formula & symmetry & system & method & electron affinity [eV] \\
\hline
HZO (HfZrO4) & P21 & (001) facet, O termination above O and Hf, from the bulk band edges & DFT-r2SCAN & 3.36 \\
PdF2 & Pa-3 & (100) surface, ending in F over Pd, from the bulk band edges & DFT-HSE06 & 4.51 \\
Sr2GaWO6(10-2) surface & P21/c & half a plane of Ga termination above O, from the bulk band edges & r²SCAN+U & 2.62 \\
Li2ZnSiO4 & P21/c & (10-2) surface, ending in Li over O, from the bulk band edges & DFT-HSE06 & 1.17 \\
montroydite (mercury oxide) & Pnma & (010) facet, HgO termination above HgO, from the bulk band edges & DFT-HSE06 & 3.92 \\
Ca2AlTaO6(10-1) surface & P21/c & 2 O termination above O, from the bulk band edges & DFT-HSE06 & 1.76 \\
C6H5Br3Se(010) surface & C2/c & half a plane of Br termination above 2 Se, from the bulk band edges & DFT-HSE06 & 4.59 \\
AgPtF5(11-1) surface & C2/c & Ag termination above F, from the bulk band edges & DFT-r2SCAN & 6.19 \\
Cs2RbCo(CN)6(010) surface & P21/c & N (out of CN2) termination above CN (out of CN2), C, Cs, N, C, RbCo, C, N, Cs, C, CN2, CN2 and C, from the bulk band edges & DFT-HSE06 & 1.81 \\
TiSnO4(010) surface & Cm & O termination above TiSnO2, from the bulk band edges & DFT-HSE06 & 5.05 \\
LaSeCl(001) surface & Pnma & Cl termination above La, from the bulk band edges & r²SCAN+rVV10 & 3.79 \\
double perovskite LiLa2IrO6(011) surface & - & O termination above La, from the bulk band edges & DFT-HSE06 & 3.26 \\
BeGeSb2(101) surface & I-42d & half a plane of Sb termination above Be, from the bulk band edges & r²SCAN+rVV10 & 4.16 \\
ZnIn3AsTe4(013) surface & P1 & Te termination above ZnIn2AsTe, from the bulk band edges & r²SCAN+rVV10 & 4.30 \\
CsSO3F & P21/c & (100) surface, ending in F over O, from the bulk band edges & DFT-HSE06 & 0.73 \\
BaCrO4 & Pnma & (001) surface, ending in O over O and Ba, from the bulk band edges & DFT-r2SCAN & 4.41 \\
BaTi10O20 & P-1 & (01-1) surface, ending in Ba over 5 O, from the bulk band edges & DFT-HSE06 & 3.10 \\
Sr2CrNbO6(100) surface & Fm-3m & Sr2O2 termination above CrNbO4, from the bulk band edges & r²SCAN+U & 1.23 \\
Ba3SrIrO6 & R-3c & (10-11) surface, ending in O over BaSr, from the bulk band edges & DFT-r2SCAN & 1.79 \\
AlCrSe3(010) surface & Cmc21 & Se termination above Se and Al, from the bulk band edges & DFT-HSE06 & 4.96 \\
Y2Mo4O15 & P21/c & (011) surface, ending in O over 2 O, from the bulk band edges & DFT-HSE06 & 4.11 \\
stannite copper manganese tin selenide(001) surface & - & half a plane of Cu termination above 2 Se, pattern: 1 of 2 that end so, from the bulk band edges & DFT-HSE06 & 4.53 \\
RbYO2(10-14) surface & R-3m & O termination above RbY, from the bulk band edges & DFT-r2SCAN & -0.16 \\
Sr5Al2As6(010) surface & Pbam & Sr termination above Sr and As, from the bulk band edges & r²SCAN+rVV10 & 1.37 \\